Calculated properties

When a surface Ni atom (bonded to 4 Si, and to Se of the adsorbate; 0.1 Å above the adsorbate-free surface's top heavy atom) beside reacted H2Se (split into Se (on Ni and Si) and 2 × H (on Si)) on pristine (010) facet of Pnma NiSi (smallest lattice constant b) (adsorbed at a surface density of 0.89 × 10¹⁴ per cm²) is calculated with RPBE ΔSCF on r2SCAN+rVV10 geometries (remark: its lab check passed, but had no case like this; the thin slab distorts; the surface is metastable, as it has a lower form; other products may be lower), the binding energy offset of the nickel 2p3/2 photoemission peak from the substrate's own peak is -0.71 eV.